wurtzite-type AlN with boron substituted on 2.08% of the cation sites, σ = 0, monodomain, single SQS configuration, Al₄₇BN₄₈ / r2SCAN+rVV10 (remark: not checked against measurements) / piezoelectric coefficient e33 1.49 C/m² / piezoelectric coefficient e31 -0.59 C/m² / piezoelectric coefficient e15 -0.29 C/m² / effective piezoelectric stress coefficient e31,f of a clamped film -1.00 C/m²
Ru adatom on free-standing 1L 1H-MoS₂ with a V_Mo + 3V_S defect complex of adjacent sites, cut from the upper face, adatom arriving from the upper side, at its relaxed position / r2SCAN+rVV10 (remark: this method missed its lab check) / atom height above the monolayer mid-plane -0.03 angstrom
InGaZnO₄ quenched into the amorphous state at 3 K ps⁻¹, In atom (with a share of the trapped electrons; neighbours O at 2.21, 2.25, 2.28, 2.28 and 2.35 Å; nearest metal Ga at 2.81 Å; 1.78 Å from the defect) at an O vacancy (charge 0; the missing O was bonded to 2 In and 1 Ga; nearest metals Ga at 1.6 Å, In at 1.8 Å, In at 2.4 Å, Ga at 3.3 Å and Zn at 3.4 Å) / HSE06 on r2SCAN geometries (remark: such values missed their lab check, which had only other elements; a learned potential made the glass; the sign means little, as η is near 1) / nuclear quadrupole interaction constant C_Q(¹¹⁵In) 154 MHz / EFG asymmetry parameter η 0.97
titanium nitride (Ti₂N) in P4₂/mnm, interstitial H, most favorable position, H 4-fold coordinated by Ti / r2SCAN meta-GGA / net Bader charge of hydrogen -0.79 e / Bader atomic volume of hydrogen 6.2 Å3
gas-phase dissociative electron attachment e⁻ + SnMe(NH2)2 → SnMe(NH2) + NH2⁻ / PBE0-D3(BJ)//ωB97X-D3(BJ) (remark: not checked against measurements) / 0 K thermochemical threshold energy 1.08 eV
β-Si₃N₄(0001) bearing 6.0 NH₂ groups and 6.0 NH groups per nm², reaction N-SiH3* + NH3 → N-SiH2(NH2)* + H2 (co-reactant's ligand exchange; following N-H* + SiH3(NiPr2) → N-SiH3* + HNiPr2; the grafted Si is bonded to one NH of the surface), lateral cell area of 1.50 nm² / HSE06-D3(BJ)//r2SCAN+rVV10 (remark: not checked against measurements) / E_ads before reaction (negative = bound) -0.26 eV / energy of the separated products relative to the separated reactants -0.42 eV / reaction energy ΔE, separated reactants → adsorbed products (before desorption) -0.50 eV / desorption energy of the gas-phase product 0.08 eV
single Al atom adsorbed on Ir(111) / RPBE (remark: the same calculation in r2SCAN+rVV10 missed its lab check on barriers) / surface migration energy by the hopping mechanism, easiest direction 0.226 eV
amorphous SiO₂ surface with an OH density of 4.1 nm⁻², tricarbonyl(trimethylenemethane)ruthenium adsorbed on a full inhibitor layer of trimethoxy(phenyl)silane (bound by SiPh(OMe)3 + H* → SiC8H11O2* + CH4O; 2.1 per nm²), less one molecule per cell,, slab cell with a surface area of 1.45 nm² / optB88-vdW//r2SCAN+rVV10 (remark: not checked against measurements; one patch of a glass that a learned potential made; the reference layer relaxed to a lower form; the slab has a lower form) / energy of molecular adsorption, with negative values meaning bound -0.99 eV
Mn at the Rh(111)/3C-SiC(111) coincidence interface with Si-terminated SiC, interfacial solute density of one atom per 0.75 nm², 4:3 surface cells in coincidence at 30°, SiC side strained by 0.7% and 0.7% / RPBE (remark: the same calculation in r2SCAN missed its lab check; an idealized interface, with no sites tried inside the SiC; the conductor would break within itself first) / change in ideal work of separation per segregant atom, Rice-Wang thermodynamic model, segregant on the Rh fracture surface (negative if embrittling) -0.02 eV
gas-phase dissociative ionization e⁻ + GaH3(SMe2) → GaH3 + Me2S⁺ + 2 e⁻ / ωB97M-V//ωB97X-D3(BJ) (remark: not checked against measurements) / 0 K thermochemical threshold energy 9.28 eV
free-standing (1̄11) slab of monoclinic (P21/c) Hf₀.₅Zr₀.₅O₂ with 5 cation layers, layered Hf/Zr ordering, 1 adsorbed NH₃ per face, 44 Å² surface cell / one-shot HSE06 on r2SCAN+rVV10 orbitals and geometries (remark: not checked against measurements; sensitive to the arrangement of H) / shift in bulk-based ionization potential from the bare-slab value (averaged over both surfaces) -1.53 eV
cyclo[C(CH₂CH₂)CH(O)CHCHCHCH]_ad + O_ad → cyclo[C(CH₂CH)CH(O)CHCHCHCH]_ad + OH_ad on the (101̄1) surface of Ru / rev-vdW-DF2 / C-H bond length in the transition state (breaking bond) 1.58 angstrom / H-O bond length in the transition state (forming bond) 1.31 angstrom / imaginary frequency of the transition state (magnitude, rigid slab) 1561 1/cm / transition-state net Bader charge of the adsorbate -1.79 e / change in forward activation energy on including zero-point energy -0.12 eV
the reaction AlCl3F* → AlCl3* + F* on Al-terminated Al3Ti(110) / harmonic transition-state theory on RPBE//rev-vdW-DF2 / lg(k_fwd/s⁻¹) at 200 °C 11.2 / lg(k_fwd/s⁻¹) at 300 °C 11.5 / lg(k_fwd/s⁻¹) at 400 °C 11.7 / log10 of the reverse rate constant in s⁻¹ at 300 °C, per site at unit coverages 9.6
beta-SiC, Al replacing C, +1 charge state with 2 unpaired e⁻, excluding scattering by free carriers / HSE06 (partly with r2SCAN force constants) + T-matrix and Boltzmann transport (remark: the same calculation in r2SCAN missed its lab check on dopants that give free carriers; the defect's scattering is probably a little low; leaves out scattering by the defect's spin or reorientation; may not be converged in the phonon mesh; rough, as its electronic state depends on the k-points) / defect concentration for a 10% reduction in lattice thermal conductivity at 300 K 1.5e+18 cm⁻³ / defect concentration for a 50% reduction in lattice thermal conductivity at 300 K 3.6e+19 cm⁻³
an isolated pair of neutral Rh and Ta atoms, lowest electronic state found, relative to the separate atoms / scalar-relativistic CCSD(T) (remark: not checked against measurements) / pair interaction energy at an interatomic distance of 0.4 Å 7439.0 eV / pair interaction energy at an interatomic distance of 0.45 Å 5164.1 eV / pair interaction energy at an interatomic distance of 0.5 Å 3625.2 eV / pair interaction energy at an interatomic distance of 0.6 Å 1926.6 eV / pair interaction energy at an interatomic distance of 0.7 Å 1093.3 eV / pair interaction energy at an interatomic distance of 0.9 Å 369.4 eV
aqueous reaction of water with the SiO₂ model cluster SiF₃-OSi(OH)₃ that breaks the Si–O bond, neat H₂O, associative path, 3 added explicit H₂O / r2SCAN-D4/SMD//B3LYP-D4 (remark: this method missed its lab check) / ΔGRC relative to isolated reactants (T = 25 °C) 2.3 kJ/mol / ΔG‡(TS1) vs. separated reactants (Si–O formation, 25 °C) 15.3 kJ/mol / ΔG of the first intermediate (adduct) vs. separated reactants at 25 °C 2.0 kJ/mol / Gibbs free energy of the second intermediate (adduct) relative to the separated reactants at 25 °C -1.9 kJ/mol / free energy of the H-transfer transition state TS3 relative to the isolated reactants at 25 °C 17.8 kJ/mol / G(INT3, adduct) − G(separated reactants) at 25 °C 18.5 kJ/mol
unpassivated GaN(101̄0) surface, etch step NF3(g) → 3 F (each on 1 Ga) + N (on 1 N), which frees N2 (NF3 breaking its N-F bond), 0.99 nm² slab model / HSE06-D3(BJ)//r2SCAN+rVV10 (remark: not checked against measurements) / activation energy from the adsorbed state 0.41 eV / energy of the transition state with respect to the infinitely separated reactants 0.09 eV / ΔE‡_rev 8.15 eV / largest energy rise from any state to a later one on the reaction profile (overall barrier) 0.41 eV
the gas-phase dissociation C2H4 → C2H3 + H, parent molecule: ethylene / CCSD(T)//ωB97X-D3(BJ) (remark: not checked against measurements) / energy required to break the bond at T = 0 K 4.70 eV
anatase-phase TiO₂ in which 1 Sc and 1 Sb replace Ti atoms in a cell of 8 formula units, most stable of the configurations considered, cell and ions relaxed without stress, Cm (No. 8), a ≤ b along the ideal anatase axes / DFT (PBEsol) (remark: the same calculation in PBEsol on the r2SCAN+rVV10 structure missed its lab check) / optical dielectric constant ε_opt (E ∥ a) 6.05 / high-frequency dielectric constant along b 5.94 / optical dielectric constant along the c axis 5.62
aluminum nitride (AlN), Zn replacing Al, q = -1, without phonon-carrier scattering, orientational average / HSE06 (partly with r2SCAN force constants) + T-matrix and Boltzmann transport (remark: the same calculation in r2SCAN missed its lab check on dopants that give free carriers; the defect's scattering is probably a little low) / lattice contribution to the thermal conductivity at 300 K with 1 × 10¹⁷ defects per cm³ 339 W/(m K) / phonon heat conductivity for 1 × 10¹⁸ defects per cubic centimetre at 300 K 332 W/(m K) / phonon contribution to the thermal conductivity at 300 K with 1 × 10¹⁹ defects per cm³ 285 W/(m K) / lattice contribution to the thermal conductivity at 300 K with 1 × 10²⁰ defects per cm³ 166 W/(m K) / phonon heat conductivity for 1 × 10²¹ defects per cubic centimeter at 300 K 62.8 W/(m K)
single Cr atom adsorbed on Co(0001) / r2SCAN+rVV10 (remark: this method missed its lab check on metal adatoms; functionals disagree on its spin) / adatom adsorption energy E_ads (gas-phase atom as zero, negative if bound) -2.789 eV
a 5-atom Zn cluster on bare monoclinic HfO2(-111), unreacted with the surface / rev-vdW-DF2 (remark: the same calculation in r2SCAN+rVV10 missed its lab check; the flat form isn't level) / energy of the heaped or upright form less the flat-lying form -0.27 eV
the reaction Al(CH3CH(CH2)CH3)3* → Al(CH3CH(CH2)CH3)2* + CH3CH(CH2)CH3* on Al-terminated θ-CuAl2(001) precovered with 1.6 CH3CH(CH2)CH3 per nm², 1.83 nm² cell / r2SCAN+rVV10//rev-vdW-DF2 (remark: the same calculation in rev-vdW-DF2 missed its lab check on clean surfaces' barriers; the layer rearranges into a lower form than its reference; an adsorbed state may be short-lived; it may split as it lands; counts from the reactant's rearranged layer; the top may be too high, as its layer is in a higher form than the reactant's; no saddle, as the path falls straight to the products) / maximum energy along the proposed reaction path, relative to the adsorbed reactant 0.22 eV
electron-attachment-induced fragmentation of vapor-phase TaCl₃(OH) into TaCl₂(OH)⁻ and neutral Cl / ωB97M-V//ωB97X-D3(BJ) (remark: not checked against measurements) / 0 K thermochemical threshold energy 3.33 eV